When MnCoGeSi (space group P2_1, monoclinic) (under biaxial strain of +2% in the (001) plane, other dimensions fixed) is calculated with DFT (PBEsol), the density of electronic states g(E) within roughly 0.2 eV on either side of the Fermi level is 0.775 states/eV per atom and the spin polarization near the Fermi level is -35.77 %.
When corundum-type V2O3 (space group R-3c) is calculated with DFT (PBE) (remark: doubtful), the density of electronic states g(E) within roughly 0.2 eV on either side of the Fermi level is 0.319 states/eV per atom and the spin polarization near the Fermi level is 41.68 %.
We ran DFT (PBE) on SbAl3N2P2 (space group Pm) (at 20 GPa) and found that its density of electronic states g(E) within roughly 0.2 eV on either side of the Fermi level is 0.141 states/eV per atom.
When TeMoO6 (space group P4/mmm, tetragonal) is calculated with DFT (PBEsol) (remark: doubtful), the density of electronic states g(E) within roughly 0.2 eV on either side of the Fermi level is 0.054 states/eV per atom.
When B1 ScN is calculated with DFT-LDA, the density of electronic states g(E) within roughly 0.2 eV on either side of the Fermi level is 0.031 states/eV per atom, the modulus of rigidity (Hill average) is 177.3 GPa, the modulus of elasticity (Hill average) is 421.1 GPa, the elastic constant C11 is 466.6 GPa, the elastic constant C12 is 103.4 GPa and the elastic constant C44 is 174.6 GPa.
We ran DFT (PBEsol) on MnVAs2 (space group P-3m1, trigonal) and found that its density of electronic states g(E) within roughly 0.2 eV on either side of the Fermi level is 0.761 states/eV per atom, its Fermi velocity averaged over the Fermi surface is 2.598 10⁵ m/s, its spin polarization near the Fermi level is -16.80 % and its largest local magnetic moment (spin contribution) is 2.771 μB.
We ran DFT (PBE) on GaAlNSb (space group Pmm2, orthorhombic) and found that its density of electronic states g(E) within roughly 0.2 eV on either side of the Fermi level is 0.329 states/eV per atom and its Fermi velocity averaged over the Fermi surface is 7.342 10⁵ m/s.
We ran DFT (PBEsol) on Nb3Au (space group Pm-3n) (-2% uniaxial strain along [111]) (remark: doubtful: the average over energy may be far from the value at the Fermi level itself, and can even change the other way) and found that its density of electronic states g(E) within roughly 0.2 eV on either side of the Fermi level is 1.361 states/eV per atom.